Simulation summary

* amorphous gallium zinc oxide with an atomic Ga:Zn ratio of 1:5, Zn atom (neighbours O at 1.91, 1.93, 2.01 and 2.01 Å; nearest metal Zn at 2.77 Å; 2.27 Å from the defect) at interstitial H (charge +1; as a hydroxyl; nearest metals Zn at 2.3 Å, Zn at 2.5 Å, Zn at 2.5 Å, Zn at 2.6 Å and Zn at 2.7 Å): r2SCAN ΔSCF (remark: not checked against measurements; a learned potential made the glass; without the cell's charged background, about 0.2 eV higher per unit of positive charge) core-level Zn 2p binding-energy shift (relative to its element's mean in the defect-free film) -0.14 eV